Calculated properties

YAt3 in No. 12
functional: r²SCAN+rVV10
calculated direct band gap: 2.49 eV
calculated E_g^SOC: 1.61 eV
calculated lowest direct bandgap including spin-orbit interaction: 2.00 eV

MgSnAsP in No. 24
functional: r²SCAN+rVV10
cell volume per atom: 26 Å³ per atom

AgGaTeS(011) slab in No. 24, outermost layer Ag, subsurface Te, from the bulk band edges
functional: r²SCAN+rVV10
E_vac − E_CBM: 4.3 eV

Cu3AsS4 in Pmn21, interstitial Cu
functional: r²SCAN with HSE06 band edges
emission FWHM at room temperature for hole capture in charge state 0: 0.24 eV